* hexagonal Zr₂SbP (No. 194): PBEsol electrical resistivity at 300 K 26.9 micro-ohm cm
* tetragonal ZrV₂ (No. 139): r²SCAN electrical resistivity at 300 K 64.2 micro-ohm cm
* BaMg2Cu (R3m), on the lattice of BaMg2Au: r²SCAN electrical resistivity at 300 K 29.8 micro-ohm cm
* cubic Nb₂WMo (No. 225): PBEsol electrical resistivity at 300 K 4.1 micro-ohm cm
* Y3Ag2In (P4/mmm): PBEsol electrical resistivity at 300 K 44.4 micro-ohm cm
* hexagonal MgZnIn (No. 189), on the lattice of MgZnAl: PBEsol electrical resistivity at 300 K 8.7 micro-ohm cm
* CaIrGaZn (R3m): PBEsol electrical resistivity at 300 K 30.6 micro-ohm cm
* tetragonal Hf₂Zr₃In (No. 123): PBEsol electrical resistivity at 300 K 55.9 micro-ohm cm
* HfTaGe (Ima2): r²SCAN electrical resistivity at 300 K 30.3 micro-ohm cm
* rhombohedral TiTaAuC (No. 160): PBEsol (remark: doubtful) electrical resistivity at 300 K 55.4 micro-ohm cm
* CaPd2GeSi (I4mm): PBEsol electrical resistivity at 300 K 20.8 micro-ohm cm
* MoP (P-6m2): r²SCAN electrical resistivity at 300 K 11.1 micro-ohm cm
* monoclinic AgAl₆ (No. 12): PBEsol electrical resistivity at 300 K 6.4 micro-ohm cm
* Au, +1.5% uniaxial strain along [111], other dimensions held: r²SCAN electrical resistivity at 300 K 3.2 micro-ohm cm; vs measured: unstrained Au (Fm-3m): resistivity = 2.4 μΩ cm (bulk value)
* tetragonal Ti₄TaAg₃Al₂ (No. 99): PBEsol electrical resistivity at 300 K 39.2 micro-ohm cm
* trigonal HfNbSnC (No. 164): PBEsol electrical resistivity at 300 K 17.6 micro-ohm cm
* ScPt2Zn3 (P6/mmm): PBEsol electrical resistivity at 300 K 14.7 micro-ohm cm
* orthorhombic CdZrZnSn (No. 47): r²SCAN electrical resistivity at 300 K 11.7 micro-ohm cm
* tetragonal Nb₄C₃ (No. 139), on the lattice of W4C3: PBEsol electrical resistivity at 300 K 31.2 micro-ohm cm
* tetragonal Rh₂CuAl (No. 123): PBEsol electrical resistivity at 300 K 14.5 micro-ohm cm
* tetragonal Zr₂AlIn (No. 139): r²SCAN electrical resistivity at 300 K 19.7 micro-ohm cm
* trigonal TiTaC₂ (No. 164): PBEsol electrical resistivity at 300 K 24.4 micro-ohm cm
* hexagonal Ti₃AuN₂ (No. 194): r²SCAN electrical resistivity at 300 K 42.5 micro-ohm cm
* orthorhombic Ca₂RuNi₂ (No. 71): r²SCAN electrical resistivity at 300 K 20.8 micro-ohm cm